CsRbLi$_{2}$S$_{2}$ in P4mm by DFT (PBEsol) -> elastic constant C$_{13}$ 15.91 GPa, elastic constant C$_{33}$ 29.39 GPa, elastic constant C$_{44}$ 12.30 GPa, ν$_{H}$ 0.238, longitudinal acoustic velocity (polycrystalline average) 3.582 km s⁻¹, isotropic aggregate V$_{S}$ 2.100 km s⁻¹
Sc$_{2}$SnN in R$\bar{3}$m by DFT (PBEsol) -> elastic constant C$_{13}$ 55.27 GPa, elastic constant C$_{33}$ 226.0 GPa, elastic constant C$_{44}$ 62.76 GPa, Drude plasma energy ħω_p averaged over directions 4.067 eV, product of resistivity and electron mean free path, averaged over directions 18.59 10⁻¹⁶ Ω m², ρλ figure of merit for basal-plane transport 13.85 10⁻¹⁶ Ω m²
AlAsSiSe in P3m1 by DFT-LDA -> elastic constant C$_{13}$ 14.26 GPa, elastic constant C$_{33}$ 25.77 GPa, elastic constant C$_{44}$ 8.17 GPa, ν$_{H}$ 0.253
BaZn$_{2}$Sn in R$\bar{3}$m by DFT (PBEsol) -> elastic constant C$_{13}$ 27.74 GPa, elastic constant C$_{33}$ 42.64 GPa, elastic constant C$_{44}$ 21.11 GPa, Drude plasma energy ħω_p averaged over directions 4.658 eV, ω$_{p}$ (basal plane) 4.926 eV, product of resistivity and electron mean free path, averaged over directions 14.07 10⁻¹⁶ Ω m²
Y2ScInN4 in I4/mmm by DFT (PBEsol) -> elastic constant C$_{13}$ 103.5 GPa, elastic constant C$_{33}$ 314.6 GPa, elastic constant C$_{44}$ 125.7 GPa, ν$_{H}$ 0.224, longitudinal acoustic velocity (polycrystalline average) 7.340 km s⁻¹, isotropic aggregate V$_{S}$ 4.378 km s⁻¹
Pt$_{4}$Ni$_{6}$LiAu in I4/mmm by DFT (PBEsol) -> elastic constant C$_{13}$ 162.5 GPa, elastic constant C$_{33}$ 253.7 GPa, elastic constant C$_{44}$ 119.7 GPa, maximum local spin moment 0.666 μB, ν$_{H}$ 0.303, longitudinal acoustic velocity (polycrystalline average) 4.755 km s⁻¹
FrAlTe$_{2}$ in P6$_{3}$/mmc by DFT (PBEsol) -> elastic constant C$_{13}$ 18.70 GPa, elastic constant C$_{33}$ 70.36 GPa, elastic constant C$_{44}$ 16.40 GPa, ν$_{H}$ 0.282, longitudinal acoustic velocity (polycrystalline average) 2.997 km s⁻¹, isotropic aggregate V$_{S}$ 1.650 km s⁻¹
RhCu$_{2}$Al in P4/mmm by DFT (PBEsol) -> elastic constant C$_{13}$ 137.0 GPa, elastic constant C$_{33}$ 270.5 GPa, elastic constant C$_{44}$ 112.2 GPa, Drude plasma energy ħω_p averaged over directions 5.371 eV, ω$_{p}$ (basal plane) 6.082 eV, c-axis Drude plasma frequency 3.543 eV
Mg$_{2}$Cd$_{3}$HgTe$_{6}$ in P3m1 by DFT (PBEsol) -> elastic constant C$_{13}$ 26.79 GPa, elastic constant C$_{33}$ 62.79 GPa, elastic constant C$_{44}$ 11.31 GPa, ν$_{H}$ 0.350, longitudinal acoustic velocity (polycrystalline average) 3.220 km s⁻¹, isotropic aggregate V$_{S}$ 1.547 km s⁻¹
KNaPH in P3m1 by DFT (PBEsol) -> elastic constant C$_{13}$ 4.08 GPa, elastic constant C$_{33}$ 29.31 GPa, elastic constant C$_{44}$ 4.81 GPa, ν$_{H}$ 0.281, longitudinal acoustic velocity (polycrystalline average) 4.225 km s⁻¹, isotropic aggregate V$_{S}$ 2.331 km s⁻¹
MoCuAl$_{2}$ in P4/mmm by DFT-LDA -> elastic constant C$_{13}$ 135.3 GPa, elastic constant C$_{33}$ 253.4 GPa, elastic constant C$_{44}$ 117.6 GPa, maximum local spin moment 0.000 μB, ν$_{H}$ 0.291, longitudinal acoustic velocity (polycrystalline average) 6.561 km s⁻¹
RbKSc$_{2}$S$_{4}$ in P$\bar{6}$m2 by DFT (PBEsol) -> elastic constant C$_{13}$ 28.06 GPa, elastic constant C$_{33}$ 100.3 GPa, elastic constant C$_{44}$ 31.46 GPa, ν$_{H}$ 0.242, longitudinal acoustic velocity (polycrystalline average) 5.537 km s⁻¹, isotropic aggregate V$_{S}$ 3.232 km s⁻¹
ZrPd$_{2}$Au in I4/mmm by DFT (PBEsol) -> elastic constant C$_{13}$ 147.9 GPa, elastic constant C$_{33}$ 273.1 GPa, elastic constant C$_{44}$ 94.29 GPa, ν$_{H}$ 0.321, longitudinal acoustic velocity (polycrystalline average) 4.781 km s⁻¹, isotropic aggregate V$_{S}$ 2.454 km s⁻¹
TaPt3 in P4/mmm by DFT (PBEsol) -> elastic constant C$_{13}$ 204.7 GPa, elastic constant C$_{33}$ 426.2 GPa, elastic constant C$_{44}$ 119.8 GPa, Drude plasma energy ħω_p averaged over directions 6.932 eV, ω$_{p}$ (basal plane) 7.834 eV, c-axis Drude plasma frequency 4.625 eV
Ge$_{2}$Bi$_{2}$STe$_{4}$ in R3m by rVV10 -> elastic constant C$_{13}$ 20.15 GPa, elastic constant C$_{33}$ 43.57 GPa, elastic constant C$_{44}$ 6.76 GPa, ν$_{H}$ 0.363
CaMg$_{2}$PAs in P3m1 by HSE06 hybrid DFT -> elastic constant C$_{13}$ 27.91 GPa, elastic constant C$_{33}$ 99.43 GPa, elastic constant C$_{44}$ 45.28 GPa, ν$_{H}$ 0.207, longitudinal acoustic velocity (polycrystalline average) 6.281 km s⁻¹, isotropic aggregate V$_{S}$ 3.818 km s⁻¹